Calculated properties

Calculations on the reaction O-Si(SiCl3)Cl2* + N2H4 → O-Si(SiCl3)Cl(NHNH2)* + HCl (co-reactant's ligand exchange; following O-H* + Si2Cl6 → O-Si(SiCl3)Cl2* + HCl; the grafted Si is bonded to one O of the surface; SiCl3 = trichlorosilyl) on α-cristobalite SiO2(101) surface with 4.9 single silanol groups/nm² (cell area 1.63 nm²) with HSE06-D3(BJ)//r2SCAN+rVV10 (remark: the saddle covers only part of the step) yield a theoretical gap of the thin slab with its surface states (at the transition state) of 5.36 eV.
With HSE06-D3(BJ)//r2SCAN+rVV10, we obtain for the reaction N-H* + GeMe4 → N-GeMe3* + CH4 (first ligand exchange) on β-Si3N4(0001) with NH2 at 6.0 × 10¹⁴ cm⁻² and NH at 6.0 × 10¹⁴ cm⁻² (cell area 1.50 nm²) a theoretical gap of the thin slab with its surface states (before the step) of 4.14 eV, a highest occupied level of the slab (before the step, relative to vacuum) of -4.87 eV, a lowest unoccupied level of the slab (before the step, relative to vacuum) of -0.73 eV, a theoretical gap of the thin slab with its surface states (at the transition state) of 3.62 eV, a theoretical gap of the thin slab with its surface states (after the step, with any gaseous product gone) of 4.18 eV and a highest occupied level of the slab (after the step, with any gaseous product gone, relative to vacuum) of -4.92 eV.